Crystal; Symmetry; Method; E_surf [J/m²]
Ta2FeOsAl2(101) surface; Cmcm; r²SCAN; 2.5